Relaxed structures from a DFT study of O on Sb's site at the Ga core of the 90° Shockley partial in GaSb (F-43m)

They can include metastable forms and reference structures, such as a clean host or a free molecule. Learned potentials proposed many of the starting structures, and made any amorphous part.

The defect in the dipole's cell (Ga288OSb287, charge +1), relaxed in r2SCAN:
576
Lattice="21.2393 -21.3152 0.0118 23.7565 21.3152 -0.032 0 0 17.3492" pbc="T T T"
Sb 22.128 -18.205 0.009
Ga 24.606 -17.308 0.007
Sb 24.489 -14.653 0.003
Sb 16.974 -14.635 0.008
Ga 19.483 -13.743 0.01
Sb 11.881 -11.093 0.02
Sb 19.442 -11.079 0.007
Ga 21.954 -10.205 0.004
Sb 29.427 -7.563 -0.006
Sb 21.986 -7.545 0.009
Ga 24.493 -6.656 0.003
Ga 31.922 -6.711 0.016
Ga 9.31 -6.615 0.015
Sb 31.97 -4.059 0.018
Sb 17.112 -3.957 -0.004
Sb 24.612 -3.996 0.008
Sb 9.22 -3.948 0.015
Ga 4.145 -3.113 0.016
Ga 19.668 -3.098 0.007
Ga 27.122 -3.098 -0.002
Sb 20.011 -0.455 0.01
Ga 22.522 0.448 -0.006
Ga 1.232 0.45 0.031
Sb 22.816 3.097 0.008
Sb 38.352 3.063 0.006
Ga 25.35 4.011 0.003
Ga 40.849 4.019 -0.012
Sb 17.947 6.521 0.044
Sb 33.094 6.604 0.025
Sb 25.487 6.665 0.007
Ga 13.127 7.543 -0.001
Ga 20.46 7.465 0.016
Ga 28.014 7.546 0.007
Ga 35.626 7.525 -0.006
Sb 20.528 10.14 0.012
Sb 13.136 10.171 -0.017
Sb 28.059 10.21 0.002
Ga 15.614 11.048 0.031
Ga 23.022 11.066 0
Ga 30.579 11.099 0.013
Sb 23.006 13.733 -0.006
Sb 30.559 13.771 -0.004
Ga 18.057 14.572 -0.011
Ga 25.502 14.637 -0.01
Sb 25.404 17.299 -0.019
Ga 20.406 18.182 -0.015
Sb 3.773 -0.455 0.097
Ga 8.68 0.44 0.083
Ga 33.067 3.91 0.072
Sb 15.585 13.682 0.069
Ga 34.469 -3.264 0.191
Ga 17.51 3.824 0.217
Ga 15.096 1.186 0.438
O 15.726 3.116 0.58
Sb 34.988 -0.684 0.698
Ga 12.74 0.822 1.295
Sb 37.628 -0.658 1.92
Sb 13.235 -3.858 1.994
Sb 12.022 3.279 1.959
Ga 14.591 3.971 1.95
Sb 28.189 -14.622 2.146
Sb 30.626 -11.09 2.139
Ga 13.176 -6.549 2.093
Ga 15.85 -2.998 2.116
Sb 31.105 -0.502 2.126
Ga 26.278 0.458 2.1
Ga 42.516 0.472 2.139
Ga 7.041 4.056 2.118
Sb 14.438 6.633 2.094
Ga 9.407 7.602 2.093
Ga 24.124 18.193 2.147
Sb 18.392 -18.191 2.177
Ga 20.882 -17.29 2.178
Sb 20.752 -14.637 2.174
Ga 15.657 -13.792 2.178
Ga 23.246 -13.754 2.169
Sb 15.65 -11.102 2.169
Sb 23.201 -11.099 2.168
Ga 33.131 -10.297 2.156
Ga 10.621 -10.161 2.192
Ga 18.173 -10.196 2.177
Ga 25.689 -10.202 2.168
Sb 33.119 -7.671 2.165
Sb 25.715 -7.552 2.17
Sb 10.636 -7.462 2.178
Sb 18.209 -7.518 2.183
Ga 20.742 -6.656 2.179
Ga 28.208 -6.672 2.161
Sb 5.457 -3.97 2.193
Sb 20.868 -3.994 2.191
Sb 28.304 -4.017 2.166
Ga 38.007 -3.273 2.17
Ga 30.799 -3.16 2.188
Ga 23.396 -3.096 2.175
Ga 7.966 -3.024 2.225
Sb 16.425 -0.369 2.209
Sb 23.73 -0.447 2.16
Ga 18.931 0.411 2.243
Ga 5.097 0.453 2.239
Sb 4.608 3.097 2.163
Sb 19.086 3.062 2.216
Sb 26.615 3.105 2.157
Ga 36.934 3.861 2.168
Ga 21.591 3.999 2.16
Ga 29.192 3.966 2.165
Sb 21.739 6.645 2.179
Sb 29.288 6.64 2.167
Sb 36.883 6.571 2.156
Ga 31.835 7.504 2.207
Ga 16.863 7.595 2.181
Ga 24.243 7.557 2.171
Sb 16.862 10.212 2.197
Sb 24.293 10.214 2.17
Sb 31.866 10.2 2.179
Ga 19.339 11.089 2.176
Ga 26.801 11.111 2.166
Sb 19.295 13.732 2.171
Sb 26.785 13.774 2.162
Ga 21.767 14.635 2.163
Ga 29.295 14.68 2.166
Sb 21.656 17.287 2.151
Sb 23.779 20.853 2.156
Ga 35.59 -6.817 2.279
Sb 34.284 3.009 2.295
Sb 35.563 -4.187 2.379
Sb 7.695 -0.359 2.395
Ga 33.55 0.443 2.614
Sb 12.718 -0.332 3.816
Ga 12.089 -2.936 4.199
Sb 41.23 -0.465 4.244
Ga 29.872 0.444 4.246
Ga 38.655 0.452 4.203
Ga 10.742 4.138 4.184
Sb 10.663 6.751 4.236
Sb 22.134 -18.201 4.345
Ga 24.611 -17.304 4.342
Sb 24.483 -14.656 4.337
Sb 16.97 -14.648 4.341
Ga 19.481 -13.754 4.34
Ga 26.958 -13.764 4.329
Sb 19.444 -11.091 4.339
Sb 26.905 -11.12 4.331
Ga 14.393 -10.156 4.328
Ga 21.955 -10.214 4.338
Ga 29.384 -10.247 4.314
Sb 21.988 -7.555 4.341
Sb 29.381 -7.617 4.329
Sb 14.412 -7.46 4.299
Ga 31.883 -6.854 4.33
Ga 24.491 -6.658 4.338
Ga 16.952 -6.581 4.342
Sb 31.883 -4.237 4.332
Sb 24.611 -4.002 4.338
Sb 17.037 -3.9 4.349
Ga 4.117 -3.117 4.349
Ga 27.115 -3.107 4.332
Sb 3.768 -0.457 4.343
Sb 27.383 -0.453 4.31
Ga 1.257 0.461 4.323
Sb 15.486 3.069 4.28
Sb 22.828 3.102 4.333
Sb 38.319 3.096 4.322
Sb 8.272 3.222 4.285
Ga 25.363 4.004 4.324
Ga 40.845 4.006 4.306
Sb 18.037 6.632 4.346
Sb 25.5 6.667 4.333
Ga 13.167 7.51 4.268
Ga 35.626 7.508 4.336
Ga 28.028 7.559 4.329
Sb 13.145 10.154 4.302
Sb 20.561 10.182 4.341
Sb 28.082 10.233 4.329
Ga 23.046 11.092 4.341
Ga 30.608 11.144 4.337
Sb 23.013 13.748 4.333
Sb 30.622 13.835 4.327
Ga 18.056 14.59 4.35
Ga 25.503 14.641 4.328
Sb 25.389 17.297 4.318
Ga 20.412 18.198 4.315
Sb 11.88 -11.105 4.353
Ga 9.392 -6.493 4.354
Sb 39.22 -4.076 4.364
Sb 9.423 -3.778 4.35
Ga 19.624 -3.097 4.361
Ga 15.204 0.41 4.404
Ga 22.549 0.449 4.373
Sb 30.424 3.062 4.363
Ga 17.951 3.974 4.403
Sb 33.087 6.593 4.408
Ga 20.52 7.531 4.351
Ga 15.62 11.03 4.373
Sb 15.604 13.655 4.41
Ga 34.291 -3.291 4.545
Sb 20.013 -0.461 4.456
Ga 33.049 3.897 4.47
Ga 8.804 0.645 4.67
Sb 33.803 -0.697 5.07
Ga 11.092 0.648 5.654
Sb 31.152 -0.673 6.267
Sb 11.825 3.139 6.35
Sb 37.668 -0.505 6.436
Ga 42.498 0.457 6.418
Ga 14.296 4.012 6.42
Ga 9.43 7.585 6.428
Sb 18.366 -18.203 6.512
Ga 20.864 -17.302 6.513
Sb 20.739 -14.644 6.515
Sb 28.198 -14.618 6.503
Ga 23.237 -13.766 6.509
Ga 15.703 -13.741 6.51
Sb 15.673 -11.069 6.493
Sb 23.189 -11.109 6.511
Sb 30.635 -11.1 6.474
Ga 33.134 -10.287 6.481
Ga 10.62 -10.168 6.521
Ga 18.191 -10.184 6.504
Ga 25.678 -10.219 6.5
Sb 33.12 -7.654 6.513
Sb 25.696 -7.569 6.509
Sb 10.634 -7.47 6.519
Sb 18.224 -7.518 6.497
Ga 20.755 -6.662 6.511
Ga 28.189 -6.709 6.501
Ga 13.166 -6.542 6.482
Sb 28.253 -4.066 6.509
Sb 5.434 -4.003 6.505
Sb 20.88 -4.007 6.514
Sb 13.216 -3.844 6.463
Ga 30.745 -3.275 6.482
Ga 37.965 -3.171 6.511
Ga 23.405 -3.101 6.509
Ga 7.928 -3.048 6.496
Sb 23.758 -0.453 6.529
Ga 4.866 0.453 6.549
Ga 26.262 0.479 6.502
Sb 4.624 3.115 6.489
Sb 26.594 3.123 6.508
Ga 21.646 3.989 6.523
Ga 29.15 4.003 6.5
Ga 37.036 3.988 6.53
Ga 7.079 4.063 6.48
Sb 21.758 6.648 6.515
Sb 14.341 6.65 6.465
Sb 29.27 6.667 6.509
Sb 36.947 6.658 6.503
Ga 16.825 7.524 6.511
Ga 24.259 7.549 6.507
Ga 31.81 7.544 6.543
Sb 16.848 10.164 6.536
Sb 24.301 10.207 6.505
Sb 31.855 10.225 6.515
Ga 19.329 11.06 6.508
Ga 26.806 11.097 6.501
Sb 19.302 13.703 6.504
Sb 26.777 13.758 6.494
Ga 21.766 14.644 6.499
Ga 29.283 14.653 6.49
Sb 21.66 17.302 6.489
Ga 24.132 18.207 6.486
Sb 23.808 20.869 6.459
Ga 35.597 -6.804 6.581
Ga 15.814 -3.012 6.563
Sb 7.346 -0.432 6.598
Ga 18.69 0.442 6.602
Sb 19.147 3.082 6.563
Sb 34.512 3.061 6.643
Sb 35.57 -4.175 6.651
Sb 16.092 -0.361 6.754
Ga 35.24 0.489 6.949
Sb 11.088 -0.413 8.173
Ga 11.713 -3.006 8.54
Ga 10.676 4.091 8.529
Ga 29.415 -10.209 8.645
Sb 14.441 -7.508 8.632
Sb 27.548 -0.453 8.606
Sb 41.393 -0.466 8.626
Ga 30.134 0.448 8.551
Ga 38.908 0.435 8.555
Sb 8.269 3.103 8.639
Sb 30.446 3.092 8.65
Sb 15.529 3.225 8.618
Sb 10.647 6.715 8.592
Ga 13.125 7.564 8.618
Sb 13.128 10.185 8.641
Sb 22.137 -18.203 8.679
Ga 24.618 -17.308 8.669
Sb 24.493 -14.653 8.674
Sb 16.974 -14.634 8.684
Ga 19.481 -13.736 8.687
Ga 26.96 -13.724 8.662
Sb 11.877 -11.095 8.694
Sb 19.438 -11.07 8.687
Sb 26.925 -11.082 8.666
Ga 14.4 -10.188 8.664
Ga 21.953 -10.205 8.682
Sb 29.429 -7.566 8.667
Sb 21.983 -7.545 8.689
Ga 24.49 -6.653 8.681
Ga 31.927 -6.724 8.677
Ga 9.304 -6.622 8.688
Ga 16.982 -6.645 8.679
Sb 31.973 -4.069 8.687
Sb 39.212 -4.101 8.656
Sb 9.215 -3.957 8.684
Sb 17.107 -3.987 8.678
Sb 24.607 -3.992 8.687
Ga 4.152 -3.103 8.688
Ga 19.658 -3.112 8.687
Ga 27.118 -3.093 8.674
Sb 20.021 -0.466 8.695
Ga 8.618 0.428 8.733
Ga 1.235 0.451 8.704
Ga 22.531 0.454 8.673
Sb 22.853 3.101 8.699
Sb 38.352 3.063 8.681
Ga 25.372 4.011 8.689
Ga 40.851 4.02 8.664
Ga 17.999 4.06 8.712
Sb 33.088 6.604 8.701
Sb 18.07 6.689 8.685
Sb 25.494 6.667 8.684
Ga 28.016 7.547 8.683
Ga 35.622 7.523 8.669
Ga 20.554 7.568 8.682
Sb 20.576 10.212 8.682
Sb 28.06 10.211 8.677
Ga 15.612 11.047 8.698
Ga 23.062 11.111 8.672
Ga 30.578 11.097 8.688
Sb 15.587 13.682 8.742
Sb 23.025 13.765 8.668
Sb 30.556 13.767 8.669
Ga 18.058 14.574 8.662
Ga 25.518 14.657 8.664
Sb 25.413 17.314 8.655
Ga 20.407 18.184 8.66
Sb 3.778 -0.447 8.764
Ga 33.055 3.91 8.75
Ga 34.47 -3.267 8.867
Ga 14.964 0.674 9.013
Sb 34.988 -0.687 9.374
Ga 12.673 0.651 9.989
Sb 37.629 -0.66 10.595
Sb 13.227 -3.862 10.668
Sb 11.873 3.142 10.661
Ga 14.263 4.167 10.707
Sb 20.755 -14.636 10.847
Sb 28.189 -14.626 10.818
Ga 23.25 -13.757 10.842
Sb 15.648 -11.097 10.844
Sb 23.204 -11.102 10.843
Sb 30.627 -11.101 10.812
Ga 33.125 -10.291 10.819
Ga 25.693 -10.206 10.839
Sb 33.118 -7.667 10.838
Sb 25.718 -7.554 10.843
Ga 28.21 -6.671 10.832
Ga 13.171 -6.551 10.765
Sb 28.304 -4.016 10.838
Ga 38.008 -3.276 10.846
Ga 15.856 -3.046 10.823
Sb 31.106 -0.507 10.798
Sb 23.727 -0.44 10.845
Ga 26.275 0.461 10.781
Ga 42.522 0.472 10.816
Sb 4.603 3.097 10.837
Ga 36.933 3.861 10.842
Ga 7.036 4.052 10.779
Sb 29.282 6.639 10.847
Sb 36.882 6.572 10.831
Sb 14.354 6.766 10.812
Ga 9.412 7.589 10.753
Ga 16.848 7.57 10.844
Sb 24.301 10.221 10.846
Ga 19.334 11.09 10.849
Ga 26.806 11.114 10.844
Sb 19.294 13.734 10.847
Sb 26.787 13.777 10.837
Ga 21.768 14.637 10.838
Ga 29.295 14.68 10.841
Sb 21.658 17.29 10.826
Ga 24.127 18.196 10.822
Sb 23.787 20.856 10.834
Sb 18.399 -18.191 10.851
Ga 20.892 -17.29 10.851
Ga 15.656 -13.789 10.853
Ga 10.618 -10.164 10.868
Ga 18.17 -10.188 10.863
Sb 10.632 -7.466 10.852
Sb 18.203 -7.508 10.879
Ga 20.738 -6.654 10.86
Sb 5.457 -3.971 10.867
Sb 20.86 -3.992 10.875
Ga 30.802 -3.167 10.859
Ga 23.388 -3.09 10.856
Ga 7.965 -3.031 10.896
Sb 16.425 -0.433 10.916
Ga 18.915 0.441 10.893
Ga 5.089 0.454 10.915
Sb 19.141 3.097 10.885
Sb 26.594 3.108 10.864
Ga 21.634 4.001 10.867
Ga 29.176 3.965 10.856
Sb 21.758 6.655 10.852
Ga 31.831 7.502 10.885
Ga 24.255 7.563 10.851
Sb 16.857 10.198 10.864
Sb 31.862 10.198 10.856
Ga 35.593 -6.823 10.954
Sb 34.281 3.009 10.968
Sb 35.565 -4.191 11.055
Sb 7.68 -0.367 11.066
Ga 33.55 0.442 11.288
Sb 12.685 -0.395 12.518
Sb 15.456 3.064 12.821
Ga 10.667 4.099 12.85
Ga 12.076 -2.986 12.892
Sb 41.232 -0.466 12.919
Ga 29.874 0.44 12.92
Ga 38.657 0.452 12.877
Sb 10.646 6.728 12.912
Sb 22.139 -18.202 13.023
Ga 24.617 -17.306 13.024
Sb 24.484 -14.658 13.013
Sb 16.971 -14.648 13.014
Ga 19.483 -13.756 13.014
Ga 26.959 -13.768 13.002
Sb 11.881 -11.103 13.029
Sb 19.447 -11.093 13.016
Sb 26.908 -11.123 13.005
Ga 14.393 -10.152 13.004
Ga 21.957 -10.215 13.012
Ga 29.385 -10.245 12.982
Sb 21.991 -7.556 13.016
Sb 29.381 -7.616 13
Sb 14.41 -7.454 12.977
Ga 31.884 -6.856 13.008
Ga 24.493 -6.66 13.01
Ga 16.945 -6.562 13.049
Ga 9.386 -6.504 13.03
Sb 31.885 -4.239 13.007
Sb 39.221 -4.078 13.041
Sb 24.612 -4.004 13.011
Sb 9.411 -3.792 13.028
Ga 4.12 -3.117 13.025
Ga 19.612 -3.079 13.04
Ga 27.116 -3.108 13.006
Sb 3.78 -0.456 13.031
Sb 27.385 -0.455 12.986
Ga 1.265 0.459 13.006
Sb 30.425 3.059 13.04
Sb 38.322 3.096 12.994
Sb 8.206 3.211 12.989
Ga 17.918 3.998 13.043
Ga 25.322 4.003 13.04
Ga 40.848 4.007 12.979
Sb 18.028 6.643 13.015
Sb 25.49 6.665 13.019
Ga 20.519 7.532 13.016
Ga 35.626 7.51 13.011
Ga 13.109 7.602 12.966
Ga 28.021 7.555 13.012
Sb 13.12 10.223 13.007
Sb 20.556 10.183 13.014
Sb 28.077 10.229 13.008
Ga 15.625 11.02 13.048
Ga 23.042 11.091 13.014
Ga 30.603 11.139 13.015
Sb 23.011 13.747 13.008
Sb 30.617 13.829 13.003
Ga 18.057 14.589 13.028
Ga 25.502 14.64 13.003
Sb 25.39 17.297 12.993
Ga 20.413 18.197 12.991
Sb 17.021 -3.87 13.083
Sb 19.997 -0.438 13.114
Ga 15.162 0.397 13.072
Ga 22.536 0.457 13.052
Sb 22.767 3.111 13.082
Ga 33.05 3.897 13.145
Sb 33.087 6.593 13.084
Sb 15.607 13.648 13.088
Ga 34.293 -3.292 13.218
Ga 8.774 0.64 13.345
Sb 33.804 -0.698 13.744
Ga 11.062 0.59 14.327
Ga 14.048 4.167 14.663
Sb 31.154 -0.675 14.941
Sb 30.628 -11.091 15.148
Sb 37.668 -0.505 15.109
Ga 42.497 0.456 15.092
Sb 11.754 3.097 15.059
Ga 9.415 7.595 15.091
Sb 23.806 20.866 15.136
Sb 18.366 -18.204 15.186
Ga 20.864 -17.305 15.188
Sb 20.74 -14.648 15.188
Sb 28.188 -14.614 15.188
Ga 23.237 -13.767 15.184
Ga 15.705 -13.741 15.183
Sb 15.674 -11.068 15.167
Sb 23.19 -11.111 15.185
Ga 33.121 -10.263 15.194
Ga 10.623 -10.164 15.197
Ga 18.193 -10.187 15.181
Ga 25.679 -10.22 15.172
Sb 25.698 -7.572 15.181
Sb 33.115 -7.636 15.205
Sb 10.638 -7.465 15.195
Sb 18.229 -7.52 15.178
Ga 20.757 -6.655 15.183
Ga 28.191 -6.71 15.174
Ga 13.174 -6.54 15.166
Sb 28.255 -4.068 15.181
Sb 5.431 -4.006 15.183
Sb 20.882 -3.999 15.183
Sb 13.218 -3.84 15.159
Ga 30.746 -3.277 15.156
Ga 37.966 -3.171 15.186
Ga 7.927 -3.054 15.18
Ga 23.409 -3.102 15.182
Sb 23.755 -0.456 15.201
Ga 4.882 0.449 15.244
Ga 26.259 0.475 15.177
Sb 4.614 3.111 15.185
Sb 26.596 3.119 15.19
Ga 29.153 4.002 15.177
Ga 37.041 3.989 15.202
Ga 7.062 4.067 15.194
Sb 21.716 6.634 15.196
Sb 14.335 6.705 15.158
Sb 29.273 6.666 15.186
Sb 36.95 6.658 15.177
Ga 16.849 7.507 15.207
Ga 24.233 7.536 15.189
Ga 31.812 7.545 15.219
Sb 16.843 10.15 15.219
Sb 24.283 10.196 15.182
Sb 31.858 10.227 15.191
Ga 19.324 11.046 15.188
Ga 26.794 11.089 15.178
Sb 19.299 13.693 15.182
Sb 26.771 13.752 15.17
Ga 21.762 14.636 15.176
Ga 29.279 14.649 15.167
Sb 21.658 17.295 15.165
Ga 24.13 18.202 15.162
Ga 35.598 -6.804 15.256
Sb 35.57 -4.174 15.325
Ga 15.784 -2.894 15.294
Sb 7.371 -0.434 15.31
Ga 18.679 0.453 15.256
Sb 18.889 3.098 15.327
Sb 34.518 3.061 15.314
Ga 21.472 3.986 15.26
Sb 16.07 -0.173 15.482
Ga 35.241 0.489 15.622
Sb 11.177 -0.386 16.874
Ga 11.721 -3 17.232
Ga 30.137 0.447 17.223
Ga 38.906 0.435 17.229
Ga 10.685 4.147 17.24
Ga 26.954 -13.718 17.345
Sb 26.92 -11.078 17.344
Ga 14.405 -10.19 17.34
Ga 29.409 -10.206 17.323
Sb 14.445 -7.509 17.311
Ga 16.978 -6.627 17.345
Sb 39.21 -4.103 17.331
Sb 27.552 -0.458 17.277
Sb 41.39 -0.467 17.299
Sb 8.295 3.111 17.337
Sb 30.462 3.09 17.317
Sb 10.635 6.755 17.264
